Calculated properties

Crystal & Space group & Case & Method & Remark & Result & experiment \\
\hline
indium(III) phosphide(110) slab & - & 12.6 Å film & HSEsol & - & ionization energy 5.65 eV & ionisation energy = 5.68 eV (single crystal, (110) face, photoelectric threshold) \\
LiBiCl$_{4}$ & C2/m & - & PBE+D3(BJ) & - & energy of formation -1.37 eV/atom & - \\
indium(III) nitride(110) slab & F$\bar{4}$3m & 14.3 Å film & PBE+D3(BJ) & doubtful: it includes the strain energy of another functional's geometry & surface energy 1.62 J/m2 & - \\
WFeCo$_{2}$P$_{2}$(100) slab & Pmn2$_{1}$ & 3.6 Å film & DFT (PBE) & doubtful: it includes the strain energy of another functional's geometry & surface energy 2.30 J/m2 & - \\
Ba$_{6}$SiGeO$_{10}$ & I$\bar{4}$2m & - & DFT (PBE) & - & mean electron mass 0.51 m_e & - \\
bcc iron(001) slab & Im$\bar{3}$m & 7.1 Å film & DFT (PBE) & - & density of states within about 0.2 eV of the Fermi level 1.083 states/eV per atom; spin polarisation near the Fermi level -42.97 %; largest spin moment on one atom 2.919 μB & - \\
ZnCdHg2S3Se & Pmm2 & - & Stillinger-Weber (force field) & - & volume 24.3 Å³/atom & - \\
Nb$_{2}$AlC MAX phase & P6$_{3}$/mmc & neutral missing C atom (v$_{\mathrm{C}}$), 32-atom cell, from the pure elements & vdW-DF-cx & doubtful: it includes the strain energy of another functional's geometry & defect formation energy 2.84 eV & - \\
theta-Al$_{2}$Cu & - & - & DFT (PBEsol) & - & density of states within about 0.4 eV of the Fermi level 0.346 states/eV per atom & - \\
ordered Sn$_{0.5}$Ge$_{2.5}$N$_{4}$ & Pm & - & DFT (PBEsol) & - & calculated widest gap near the Fermi level 1.566 eV; calculated gap between filled and empty levels 1.566 eV & - \\
MgZnRh4O8 & F-43m & neutral Mg-on-Rh antisite, 28-atom cell, from the pure elements & SevenNet-0 (machine-learned potential) & - & defect formation energy -4.62 eV & - \\
NiW(110) slab & P4/mmm & 7.5 Å film & DFT (PBEsol) & - & work function 4.50 eV & - \\
Nb$_{2}$Cr$_{2}$CN(110) slab & P4mm & 6.4 Å film & DFT (PBEsol) & doubtful & surface energy 2.20 J/m2 & - \\
PtSnS(001) slab & P2$_{1}$3 & 9.2 Å film & HSE06 hybrid DFT & - & calculated band gap 1.13 eV & - \\
Na$_{2}$Sn$_{5}$Bi & I4/mmm & - & WC & - & energy of formation -0.16 eV/atom & - \\
PdNi(10$\bar{1}$0) slab & R$\bar{3}$m & 3.9 Å film & DFT (PBE) & - & net moment 0.57 μB/atom & - \\